PET-MAD-S 1.6 (machine-learned potential) run on YPd6Sb (P4/mmm) finished: E_f = -0.65 eV per atom
r2SCAN+D3(BJ)+SOC run on CuF2 (Cmce) (remark: not the ground state) finished: computed energy gap = 1.01 eV
DFT (PBEsol) run on Cu6In2SnSb (P-6m2) finished: computed energy gap = 0.00 eV
SCAN run on beta-ZrSi (Cmcm) finished: computed energy gap = 0.00 eV [observed: ZrSi (B27, Pnma): band gap = 0 eV (metallic, no gap)]
PET-OMat-S (machine-learned potential) run on V2Cr4C3N3 (P3m1) finished: E_f = -0.49 eV per atom
MACE-MPA-0 (machine-learned potential) run on Ba4Au2BiP (Pmmm) (remark: without LO-TO splitting) finished: ω_max(Γ) = 114 1/cm
PET-OMat-S (machine-learned potential) run on Nb2VSi2 (P4/mbm, tetragonal) finished: E_f = -0.61 eV per atom
r2SCAN+D3(BJ) run on C10H24Cu2N4O8 (P-1, triclinic) (remark: not the ground state) finished: lattice parameter along the a axis = 6.085 Å, lattice constant b = 8.180 Å, density = 1.899 g cm⁻³, average nearest-neighbor distance ⟨d_NN⟩ = 1.182 Å, smallest first-neighbour distance of oxygen = 1.226 Å, longest O bond length in the first coordination shell = 1.421 Å
rigid-ion Morse (force field) run on titanite-type CaGe2O5 (C2/c), +1.2% biaxial strain in the (100) plane finished: E_strain = 3.321 meV/atom, average of the two in-plane principal stresses (tension taken as positive) = 3.657 GPa
PET-OMat-S (machine-learned potential) run on Li3AgI4 (Amm2, orthorhombic) finished: compression modulus = 16 GPa
DFT (PBEsol) run on Mn4PAs3 (Pm, monoclinic), uniaxial strain ∥ [001]: +3.6% finished: net magnetization = 0.76 μ_B/atom
PBEsol0 run on Be2ZnCd2SSe4 (Cm, monoclinic), 50% unlike-species pairs, P1 ordering finished: computed energy gap = 3.17 eV
rVV10 run on C15H15N3O2 (P-1, triclinic), P = 2 GPa finished: directionally averaged hole effective mass (harmonic mean) = 2.326 m₀
TPSS run on HfScRu (Pmmm, orthorhombic) finished: computed energy gap = 0.00 eV
PET-OMat-S (machine-learned potential) run on HfCoIn5 (P4/mmm, tetragonal) finished: average volume per atom = 21.3 Å^3/atom
PET-OMAD-S (machine-learned potential) run on Mg4ZnSeTe4 (I-4m2), on the lattice of Cd4ZnSeTe4 finished: C44 = 17.38 GPa, Poisson's ratio (Hill) = 0.331, polycrystalline longitudinal sound velocity = 3.644 km s⁻¹, S-wave velocity of the polycrystalline material = 1.830 km s⁻¹, Debye temperature derived from elastic moduli = 193.1 K
LDA+SOC run on 1T-vanadium diselenide (P-3m1, trigonal), P = 0.5 GPa finished: D(E) averaged from about 0.2 eV below to about 0.2 eV above E_F = 0.895 states/eV per atom, Fermi-surface average of v_F = 2.630 10⁵ m/s, highest spin moment of any atom = 0.000 μ_B
PBEsol+D3(BJ) run on Ga8Te5Se3 (Pm, monoclinic), 53% unlike-species pairs, Pm ordering (remark: doubtful: it includes the strain energy of another functional's geometry) finished: E − E(Pm order, 36% unlike pairs) = -7.001 meV/atom
vdW-DF-cx run on RbFeF6 (R-3, rhombohedral) (remark: doubtful: it includes the strain energy of another functional's geometry) finished: E_f = -2.38 eV per atom
HSE06+BSE run on manganese selenide (P-3m1, trigonal), under biaxial strain of +2% in the (0001) plane, other dimensions fixed finished: reflectance at 589 nm = 21.12 %, n at 589 nm = 2.700 [observed: unstrained MnSe (cubic, Fm-3m): refractive index = 2.697]
DFT (PBEsol) run on Y2ZrO3 (P-3m1, trigonal) finished: average volume per atom = 12.8 Å^3/atom
TM run on In4NAs3 (P3m1, trigonal) finished: average volume per atom = 24.7 Å^3/atom
DFT (PBEsol) run on W3VSi8 (Cmmm, orthorhombic) finished: average volume per atom = 13.2 Å^3/atom
r2SCAN+D3(BJ) run on C8H6O2 (P21/c, monoclinic) finished: E_f = -0.17 eV per atom
PET-OMat-S (machine-learned potential) run on Rb2SnSeTe (P21/m, monoclinic) finished: softest optical mode frequency at q = 0 (negative if unstable) = 27.72 1/cm
hybrid DFT (HSE06) run on W2RuNi (P4/mmm) finished: E_f = 0.05 eV per atom
DFT (r2SCAN) run on AlB2-type plutonium diboride (P6/mmm, hexagonal), uniaxial strain ∥ [0001]: +3% (remark: not the ground state) finished: net magnetization = 1.48 μ_B/atom
HSE06+D3 run on C12H4P2Se2 (P-1, triclinic), P = 2 GPa finished: average volume per atom = 13.1 Å^3/atom
PET-OMat-S (machine-learned potential) run on Zr2Ta3NbN2 (P4mm, tetragonal), (001) plane strained biaxially by +0.8% finished: average volume per atom = 15.7 Å^3/atom
hybrid DFT (HSE06) run on Sc5SiTe4 (I4/m, tetragonal), under biaxial strain of +4.5% in the (001) plane, other dimensions fixed finished: D(E) averaged from about 0.2 eV below to about 0.2 eV above E_F = 0.542 states/eV per atom, E_strain = 38.28 meV/atom, average of the two in-plane principal stresses (tension taken as positive) = 4.742 GPa
DFT (PBEsol) run on CrTa2CN2 (I4/mmm) finished: E_f = -0.74 eV per atom
hybrid DFT (HSE06) run on Hf2CN4 (P-3m1, trigonal), under biaxial strain of +3% in the (0001) plane, other dimensions fixed finished: average nearest-neighbor distance ⟨d_NN⟩ = 1.747 Å, smallest first-neighbour distance of hafnium = 2.138 Å, longest Hf bond length in the first coordination shell = 2.139 Å